| compound | space group | functional | result |
|---|---|---|---|
| LaNi$_{10}$Si$_{2}$ | P4/nmm | r²SCAN | plasma frequency 2.09 eV; v$_{F}$,rms 2.01 ×10⁵ m/s; ρ$_{0}$ × λ 25.3 ×10⁻¹⁶ Ω m²; minimum plasma frequency 1.46 eV; ħω_p (max) 2.35 eV; ρ$_{0λ}$ along the best axis 20.8 ×10⁻¹⁶ Ω m² |
| Br$_{6}$CdK$_{4}$ | R$\bar{3}$c | r²SCAN+rVV10 | C$_{11}$ 30.0 GPa; C$_{12}$ 12.9 GPa; C$_{13}$ 11.1 GPa; C$_{33}$ 34.7 GPa; C$_{44}$ 11.3 GPa; C$_{14}$ 0.6 GPa |
| RhRuY$_{4}$ | C2/c | r²SCAN | dip position in the reflection spectrum 650 nm; reflectance at the dip minimum 47 % |
| KCuTeBr6 | C2 | r²SCAN + SOC | hole-band spin splitting 16 meV; SOC-induced conduction-band spin splitting 250 meV |
| MgCrZn4 | F-43m | r²SCAN | reflectivity for light of wavelength 450 nm 66 %; reflectivity for light of wavelength 550 nm 60 %; reflectivity for light of wavelength 633 nm 58 %; reflectivity for light of wavelength 650 nm 57 % |
| AlB$_{4}$BiGa$_{2}$O$_{12}$ | C2 | r²SCAN | average Bader charge of Bi 2.08 e; average Bader charge of Ga 2.09 e; average Bader charge of Al 2.61 e; average Bader charge of B 2.43 e; average Bader charge of O -1.55 e |
| LaAg2Sb2 | Cmcm | r²SCAN+rVV10 | interband imaginary permittivity ε″ at 3 eV 14; interband imaginary permittivity ε″ at 5 eV 7.3 |
| C13H13NO5 | Pc | r²SCAN + SOC | hole-band spin splitting 0.00 meV; SOC-induced conduction-band spin splitting 0.00 meV |
| C$_{4}$H$_{13}$Na$_{5}$O$_{16}$P$_{2}$ | C2/c | r²SCAN+rVV10 | K/G 2.36; longitudinal elastic wave velocity (v$_{l}$) 5.39 km s⁻¹; speed of sound (transverse waves) 2.81 km s⁻¹; mean sound velocity v$_{m}$ 3.14 km s⁻¹; θ$_{Debye}$ 437 K; κ$_{L}$,min 1.3 W m⁻¹ K⁻¹ |
| FeO$_{6}$RhSr | P312 | r²SCAN+U | iron 3d occupation number per atom 5.6; band center ε_3d − E$_{VBM}$ of occupied Fe states -5.94 eV; rhodium 4d occupation number per atom 6.6; band center ε_4d − E$_{VBM}$ of occupied Rh states -4.30 eV; oxygen 2p occupation number per atom 4.9; band center ε_2p − E$_{VBM}$ of occupied O states -3.17 eV |
| Al$_{2}$BePo$_{4}$ | I$\bar{4}$ | r²SCAN+rVV10 | m* of holes parallel to the (001) plane 0.40 m_e; c-axis hole effective mass 0.51 m_e |
| Bi$_{2}$La$_{3}$Te | Immm | r²SCAN+rVV10 | plasma frequency 3.26 eV; v$_{F}$,rms 6.28 ×10⁵ m/s; ρ$_{0}$ × λ 29.4 ×10⁻¹⁶ Ω m²; minimum plasma frequency 3.10 eV; ħω_p (max) 3.37 eV; ρ$_{0λ}$ along the best axis 28.0 ×10⁻¹⁶ Ω m² |
| InPd$_{9}$Y$_{2}$ | P4/mmm | r²SCAN | density of electronic states at ε$_{F}$ 0.43 per eV per atom |
| As$_{3}$La$_{2}$Ni$_{4}$Zn | P$\bar{4}$m2 | r²SCAN | Ni–As nearest-neighbor distance 2.39 Å; Ni–Zn nearest-neighbor distance 2.40 Å; La–Ni nearest-neighbor distance 3.15 Å |
| Cd$_{2}$O$_{6}$SrU | R3 | r²SCAN | ΔH$_{f}$ -2.49 eV per atom |
| Al$_{5}$MgS$_{8}$ | F$\bar{4}$3m | r²SCAN | L* value 40; CIELAB a* -7; colour coordinate b* -10; CIELAB chroma 12 |
| Ba2Mg5Zn5 | Pmmm | r²SCAN | dip position in the reflection spectrum 460 nm; reflectance at the dip minimum 64 % |
| Sc5P3 | P63/mcm | r²SCAN | average Bader volume per Sc atom 12.2 Å3; average Bader volume per P atom 26.5 Å3 |
| KP5 | Pmc21 | r²SCAN+rVV10 | calculated bandgap energy 1.45 eV |
| Cr$_{2}$Ru$_{5}$ | C2/c | r²SCAN | largest magnetic moment from the spin density integrated over an atomic sphere 2.32 μB; E(best non-AM order) − E(best AM order) -105 meV per magnetic atom |
| I$_{6}$PaV | P$\bar{3}$1m | r²SCAN+U+rVV10 | energy above hull (E$_{hull}$) 4 meV per atom; mass per unit volume 5.30 g/cm3; DFT+SOC formation energy -0.973 eV per atom |
| IrMgSrZn | R3m | r²SCAN | ρλ figure of merit along the worst transport axis 28.6 ×10⁻¹⁶ Ω m² |
| AgInY$_{4}$ | P4/mmm | r²SCAN | average Bader charge of Y 0.99 e; average Bader charge of Ag -1.74 e; average Bader charge of In -1.65 e |
| La4Ni3O8 | I4/mmm | r²SCAN+U | electron band mass 3.30 m_e |